First-principles data

Compound & Space group & Method & Result \\
\hline
trigonal Y$_3$MgAl$_2$ & P$\bar{3}$m1 & r²SCAN & CIELAB lightness 81; CIELAB a* (+ red, − green) 1; CIE 1976 b* coordinate 0.00; colour coordinate C* (CIELAB) 1 \\
YCoZn4 & Pmma & r²SCAN & Y 4d partial density of states at the Fermi level per eV per Y atom 0.84; Co 3d partial density of states at the Fermi level per eV per Co atom 0.78; Zn 3d partial density of states at the Fermi level per eV per Zn atom 0.011 \\
BaPbSn2Se4 & P2/m & r2SCAN+rVV10 shifted to the HSE06 gap & refractive index at 589 nm in a direction 54° from the a axis 4.54; n (E ∥ b, λ = 589 nm) 4.59; principal index of refraction at λ = 589 nm with vibration direction 35° from c 4.98 \\
monoclinic NiPtGa$_2$ & C2/m & r²SCAN & g(E$_F$) 0.40 per eV per atom \\